Simulation summary

crystal; space group; functional; result
SrPt2Al9; P6/mmm, no. 191; MACE-MPA-0 (machine-learned potential); "elastic constant C44 43.10 GPa; ν_VRH 0.324; v_L (polycrystal) 5.074 km/s; aggregate shear-wave velocity V_S 2.591 km/s; elastic Debye temperature θ_D 321.9 K"
MgIr2Ga; P4/mmm; PET-OMat-S (machine-learned potential); "elastic constant C44 105.3 GPa; ν_VRH 0.279; v_L (polycrystal) 4.810 km/s; aggregate shear-wave velocity V_S 2.664 km/s; elastic Debye temperature θ_D 362.6 K"
HfRe; Pm-3m; AM05; "elastic constant C44 82.99 GPa; ν_VRH 0.328; v_L (polycrystal) 4.364 km/s; aggregate shear-wave velocity V_S 2.208 km/s; elastic Debye temperature θ_D 286.7 K"
Sr3As2P; P-62m, no. 189; PET-OMAD-S (machine-learned potential); "elastic constant C44 30.26 GPa; highest zone-center phonon frequency of the computed cell 388.0 cm^-1; ν_VRH 0.258; v_L (polycrystal) 4.222 km/s; aggregate shear-wave velocity V_S 2.412 km/s; elastic Debye temperature θ_D 259.7 K"
CaSrZnN2; I4mm, no. 107; PET-OMat-S (machine-learned potential); "elastic constant C44 28.15 GPa; ν_VRH 0.264; v_L (polycrystal) 5.522 km/s; aggregate shear-wave velocity V_S 3.125 km/s; elastic Debye temperature θ_D 394.6 K"
BeZn2CdTe4; P-42m, no. 111; MACE-MPA-0 (machine-learned potential); "elastic constant C44 27.86 GPa; ν_VRH 0.316; v_L (polycrystal) 3.699 km/s; aggregate shear-wave velocity V_S 1.918 km/s; elastic Debye temperature θ_D 206.7 K"
YCu4Zn2; I4/mmm, no. 139; SevenNet-0 (machine-learned potential); "elastic constant C44 21.37 GPa; ν_VRH 0.380; v_L (polycrystal) 4.327 km/s; aggregate shear-wave velocity V_S 1.904 km/s; elastic Debye temperature θ_D 259.2 K"
K4CdBi2; R-3m, no. 166; PET-OMAD-S (machine-learned potential); "elastic constant C44 3.03 GPa; ν_VRH 0.294; v_L (polycrystal) 2.229 km/s; aggregate shear-wave velocity V_S 1.204 km/s; elastic Debye temperature θ_D 112.0 K"
Y3Cd2Ag; P4/mmm, no. 123; PET-MAD-S 1.6 (machine-learned potential); "elastic constant C44 38.76 GPa; ν_VRH 0.299; v_L (polycrystal) 3.971 km/s; aggregate shear-wave velocity V_S 2.127 km/s; elastic Debye temperature θ_D 240.9 K"
RhNi3Zn4; P4/mmm, no. 123; PET-OMat-S (machine-learned potential); "elastic constant C44 103.6 GPa; ν_VRH 0.342; v_L (polycrystal) 5.026 km/s; aggregate shear-wave velocity V_S 2.462 km/s; elastic Debye temperature θ_D 354.7 K"
Hf2NbSn; P4/mmm, no. 123; PET-OMat-S (machine-learned potential); "elastic constant C44 66.47 GPa; ν_VRH 0.327; v_L (polycrystal) 4.036 km/s; aggregate shear-wave velocity V_S 2.047 km/s; elastic Debye temperature θ_D 247.7 K"
BaSrS2O8; P-3m1, no. 164; GGA-PBEsol; "elastic constant C44 27.87 GPa; ν_VRH 0.330; v_L (polycrystal) 4.779 km/s; aggregate shear-wave velocity V_S 2.409 km/s; elastic Debye temperature θ_D 314.4 K"